According to GGA-PBEsol, a neutral Ta vacancy in Ta2VC3 in I4/mmm (30-atom cell, from the pure elements) has a defect formation enthalpy ΔHf of 4.97 eV.
At the revPBE level, a neutral O vacancy (next to 1 Al and 3 Mg) in MgInAlO4 in R3m (28-atom cell, from the pure elements) (remark: doubtful: it includes the strain energy of another functional's geometry) shows a defect formation enthalpy ΔHf of 5.96 eV.
At the SevenNet-0 (machine-learned potential) level, a neutral Li vacancy in InLiO in Cmmm (under -0.8% of biaxial strain in the (110) plane (on the ordered crystal's own axes), 24-atom cell, from the pure elements) shows a defect formation enthalpy ΔHf of 2.21 eV.
At the PET-OMat-S (machine-learned potential) level, a neutral P vacancy (site 3 of 7) in GaAl6P7 in Cm (42-atom cell, from the pure elements) shows a defect formation enthalpy ΔHf of 3.70 eV.
At the optB88-vdW level, a neutral C vacancy in Hf2Ti2CN3 in R-3m (32-atom cell, from the pure elements) (remark: doubtful: it includes the strain energy of another functional's geometry) shows a defect formation enthalpy ΔHf of 1.63 eV.
According to r²SCAN, a neutral Sn vacancy in GeSi2C2Sn in I-4m2 (30-atom cell, from the pure elements) has a defect formation enthalpy ΔHf of 3.21 eV.
At the r²SCAN level, a neutral N interstitial in WN in P63mc (36-atom cell, W-rich) (remark: doubtful: it includes the strain energy of another functional's geometry) shows a defect formation enthalpy ΔHf of 1.14 eV.
At the PBE+D3(BJ) level, a neutral In vacancy (site 5 of 5) in In5P2As2Sb in Cm (30-atom cell, from the pure elements) (remark: doubtful: it includes the strain energy of another functional's geometry) shows a defect formation enthalpy ΔHf of 1.14 eV.
At the GGA-PBE level, a neutral Ni-on-Si antisite (next to 4 Ni) in CoNi3Si8 in Pmmm (24-atom cell, from the pure elements) (remark: doubtful: it includes the strain energy of another functional's geometry) shows a defect formation enthalpy ΔHf of -0.04 eV.
At the GGA-PBEsol level, a neutral Al-on-Ga antisite defect (site 2 of 4) in Ga2AlAs3 in P3m1 (36-atom cell, from the pure elements) (remark: doubtful: it includes the strain energy of another functional's geometry) shows a defect formation enthalpy ΔHf of -0.25 eV.
According to GGA-PBEsol, a neutral Se vacancy (site 4 of 5) in a sheet of In4Ga2Se5S (36-atom cell, from the pure elements) has a defect formation enthalpy ΔHf of 1.98 eV.
According to r²SCAN, a neutral Zn vacancy (site 1 of 2) in BeZn2S3 in P3m1 (24-atom cell, from the pure elements) has a defect formation enthalpy ΔHf of 4.35 eV.